{"compound": "Zr2V2C3N", "space_group": "R-3m, No. 166", "method": "SCAN+rVV10", "electronic DOS in a window of about ±0.2 eV centered on the Fermi energy [states/eV per atom]": 0.510}
{"compound": "Fe3Pd3Pt2Ni2", "space_group": "Pm, No. 6", "system": "shear strain of +1.8% between the [100] and [010] directions", "method": "PBEsol", "electronic DOS in a window of about ±0.2 eV centered on the Fermi energy [states/eV per atom]": 0.958, "spin polarization near EF [%]": -55.77, "max. atomic spin moment ms [Bohr magnetons]": 2.954, "strain energy [meV/atom]": 1.016, "shear stress τ [GPa]": 1.408}
{"compound": "PtNb2S6", "space_group": "C2/m, No. 12", "system": "(001) in-plane biaxial strain of +2.4%", "method": "vdW-DF-C09", "electronic DOS in a window of about ±0.2 eV centered on the Fermi energy [states/eV per atom]": 0.146}
{"compound": "ε-TiO", "method": "HSE06", "electronic DOS in a window of about ±0.2 eV centered on the Fermi energy [states/eV per atom]": 0.058}
{"compound": "tetra-auricupride (AuCu)", "method": "vdW-DF3-opt2", "electronic DOS in a window of about ±0.2 eV centered on the Fermi energy [states/eV per atom]": 0.303}
{"compound": "WMg6", "space_group": "Fm-3m", "method": "optB88-vdW", "electronic DOS in a window of about ±0.2 eV centered on the Fermi energy [states/eV per atom]": 1.003, "Voigt–Reuss–Hill shear modulus [GPa]": 31.61, "VRH Young's modulus [GPa]": 79.78, "second-order elastic constant C11 [GPa]": 81.10, "second-order elastic constant C12 [GPa]": 43.26, "second-order elastic constant C44 [GPa]": 44.58}
{"compound": "hexagonal Ta2N", "space_group": "P-31m, No. 162", "method": "optPBE-vdW", "electronic DOS in a window of about ±0.2 eV centered on the Fermi energy [states/eV per atom]": 0.359}
{"compound": "LaGaH6", "space_group": "R-3m, No. 166", "method": "optB86b-vdW", "electronic DOS in a window of about ±0.2 eV centered on the Fermi energy [states/eV per atom]": 0.066}
{"compound": "V2Cr2C3", "space_group": "C2/m", "system": "+1.5% biaxial strain in the (001) plane", "method": "WC", "electronic DOS in a window of about ±0.2 eV centered on the Fermi energy [states/eV per atom]": 0.677}
{"compound": "Nb3Ag2", "space_group": "P63/mmc, No. 194", "method": "revTPSS", "electronic DOS in a window of about ±0.2 eV centered on the Fermi energy [states/eV per atom]": 0.832}
{"compound": "Ti6NiIn", "space_group": "Pm-3", "system": "at 1.5 GPa", "method": "HISS", "electronic DOS in a window of about ±0.2 eV centered on the Fermi energy [states/eV per atom]": 0.622}
{"compound": "CoPd", "space_group": "R-3m, No. 166", "system": "at 3 gigapascals", "method": "LDA", "electronic DOS in a window of about ±0.2 eV centered on the Fermi energy [states/eV per atom]": 1.087, "average electron speed at the Fermi level [10⁵ m/s]": 3.590, "spin polarization near EF [%]": -72.47, "max. atomic spin moment ms [Bohr magnetons]": 1.836, "E_MCA (positive: easy axis, negative: easy plane) [meV/atom]": 0.133, "magnetocrystalline anisotropy energy density (positive for an easy axis) [MJ/m³]": 1.697, "measured": "CoPd (phase not stated) at ambient pressure: ordered moment 1.97 μB (for Co, neutron diffraction)"}
{"compound": "Ca3In2Ge4", "space_group": "C2/m, No. 12", "method": "SCAN", "electronic DOS in a window of about ±0.2 eV centered on the Fermi energy [states/eV per atom]": 0.167}
{"compound": "CoRu2Sb", "space_group": "Fm-3m", "system": "+2% biaxial strain in the (111) plane", "method": "r2SCAN+rVV10", "electronic DOS in a window of about ±0.2 eV centered on the Fermi energy [states/eV per atom]": 0.878, "average electron speed at the Fermi level [10⁵ m/s]": 2.628, "spin polarization near EF [%]": -17.89, "max. atomic spin moment ms [Bohr magnetons]": 2.000, "orbital magnetic moment of the most magnetic element [Bohr magnetons]": 0.100, "strain energy [meV/atom]": 14.39}
{"compound": "Rh4CuAl5", "space_group": "P4/mmm, No. 123", "method": "r2SCAN", "electronic DOS in a window of about ±0.2 eV centered on the Fermi energy [states/eV per atom]": 0.226}
{"compound": "Ti", "space_group": "P6/mmm, No. 191", "system": "uniaxial strain ε = -0.5% along [0001]", "method": "r2SCAN", "remark": "doubtful: the average over energy may be far from the value at the Fermi level itself, and can even change the other way", "electronic DOS in a window of about ±0.2 eV centered on the Fermi energy [states/eV per atom]": 0.837}
{"compound": "Fe3Al", "space_group": "Fm-3m, No. 225", "system": "+2% (111) biaxial strain, out-of-plane dimension fixed", "method": "PBEsol", "electronic DOS in a window of about ±0.2 eV centered on the Fermi energy [states/eV per atom]": 0.912, "average electron speed at the Fermi level [10⁵ m/s]": 2.424, "spin polarization near EF [%]": -49.46, "max. atomic spin moment ms [Bohr magnetons]": 2.364, "E_MCA (positive: easy axis, negative: easy plane) [meV/atom]": -0.023, "magnetocrystalline anisotropy energy density (positive for an easy axis) [MJ/m³]": -0.311, "measured": "unstrained Fe3Al (D03, Fm-3m): ordered moment 2.14 μB (for Fe, the other Fe site, not Fe1), magnetic anisotropy constant -0.008 MJ/m³ (300 K, ordered)"}
{"compound": "Ti4CoAl3", "space_group": "Cm, No. 8", "method": "LDA", "electronic DOS in a window of about ±0.2 eV centered on the Fermi energy [states/eV per atom]": 0.986}
{"compound": "BaSrMg2In6", "space_group": "C222, No. 21", "method": "r2SCAN+SOC", "electronic DOS in a window of about ±0.2 eV centered on the Fermi energy [states/eV per atom]": 0.274}
{"compound": "AcRuCoO6", "space_group": "P312, No. 149", "method": "PBEsol", "electronic DOS in a window of about ±0.2 eV centered on the Fermi energy [states/eV per atom]": 0.499, "spin polarization near EF [%]": 62.20, "max. atomic spin moment ms [Bohr magnetons]": 1.245}
{"compound": "Co2Au6Ni", "space_group": "Fmmm, No. 69", "method": "N12", "electronic DOS in a window of about ±0.2 eV centered on the Fermi energy [states/eV per atom]": 1.123, "spin polarization near EF [%]": -71.35, "max. atomic spin moment ms [Bohr magnetons]": 1.694}
{"compound": "HfAlGe", "space_group": "Cmcm, No. 63", "method": "LDA", "electronic DOS in a window of about ±0.2 eV centered on the Fermi energy [states/eV per atom]": 0.431}
{"compound": "Sc3SiS2", "space_group": "Immm, No. 71", "system": "(001) in-plane biaxial strain of -0.5%", "method": "r2SCAN", "electronic DOS in a window of about ±0.2 eV centered on the Fermi energy [states/eV per atom]": 0.292, "strain energy [meV/atom]": 0.583, "average in-plane stress (tensile positive) [GPa]": -1.020}
{"compound": "Zr2FeIr2CoAl2", "space_group": "P-4m2, No. 115", "system": "uniaxial strain ε = +1.5% along [001]", "method": "HSE06", "electronic DOS in a window of about ±0.2 eV centered on the Fermi energy [states/eV per atom]": 0.110, "spin polarization near EF [%]": 99.99, "max. atomic spin moment ms [Bohr magnetons]": 1.615}
{"compound": "B2 TiIr", "method": "AM05", "electronic DOS in a window of about ±0.2 eV centered on the Fermi energy [states/eV per atom]": 1.697}
{"compound": "BiVF6", "space_group": "R-3, No. 148", "method": "WC", "remark": "doubtful: it relaxed to a cell whose proportions differ from the given one's by over 8%", "electronic DOS in a window of about ±0.2 eV centered on the Fermi energy [states/eV per atom]": 0.881, "spin polarization near EF [%]": 100, "max. atomic spin moment ms [Bohr magnetons]": 1.807}
{"compound": "MoCoNiSi6", "space_group": "Imm2, No. 44", "method": "PBEsol", "electronic DOS in a window of about ±0.2 eV centered on the Fermi energy [states/eV per atom]": 0.285}
{"compound": "Fe2Si", "space_group": "P-62m, No. 189", "method": "optB86b-vdW+SOC", "electronic DOS in a window of about ±0.2 eV centered on the Fermi energy [states/eV per atom]": 0.648, "max. atomic spin moment ms [Bohr magnetons]": 2.235, "maximum absolute local orbital moment [Bohr magnetons]": 0.055}
{"compound": "Co4ZnIn3", "space_group": "P4/mmm, No. 123", "method": "AM05", "electronic DOS in a window of about ±0.2 eV centered on the Fermi energy [states/eV per atom]": 0.667}
{"compound": "phi-AgIn2", "space_group": "I4/mcm, No. 140", "system": "+1.5% uniaxial deformation along [110], cell otherwise fixed", "method": "r2SCAN+D3(BJ)-ATM+SOC", "electronic DOS in a window of about ±0.2 eV centered on the Fermi energy [states/eV per atom]": 0.386}
{"compound": "TaS2", "space_group": "P42/mnm, No. 136", "method": "r2SCAN+D3(BJ)", "electronic DOS in a window of about ±0.2 eV centered on the Fermi energy [states/eV per atom]": 0.446}
{"compound": "ZrSi2", "space_group": "P6222", "method": "PBEsol", "electronic DOS in a window of about ±0.2 eV centered on the Fermi energy [states/eV per atom]": 0.420}